With rev-vdW-DF2, we obtain for AlH2(acac) adsorbed on Ni(111) (acac: acetylacetonate) (remark: a bond is so stretched that an adsorbate may be little more than its pieces; a pose with a barely broken bond is lower; some starts fell apart, so it may be short-lived) a shortest adsorbate-to-substrate Al–Ni bond distance of 2.31 angstrom, a shortest adsorbate-to-substrate C–Ni bond distance of 2.00 angstrom, a shortest adsorbate-to-substrate O–Ni bond distance of 2.16 angstrom, a shortest adsorbate-to-substrate H–Ni bond distance of 1.51 angstrom, a longest C–C bond in the adsorbed species of 1.51 angstrom and a length of the longest Al-O bond within the adsorbed species of 1.88 angstrom.
Calculations on Al(iPr-amd) adsorbed on Al/Ni-terminated NiAl(110) (iPr-amd: N,N'-diisopropylacetamidinate) with rev-vdW-DF2 yield a shortest adsorbate-to-substrate Al–Ni bond distance of 2.40 angstrom, a shortest bond between an Al atom of the adsorbate and an Al atom of the surface of 2.85 angstrom, an Al–C bond distance in the adsorbate of 2.35 angstrom, a longest C–C bond in the adsorbed species of 1.53 angstrom, an Al–N bond distance in the adsorbate of 1.93 angstrom and a length of the longest C-N bond within the adsorbed species of 1.46 angstrom.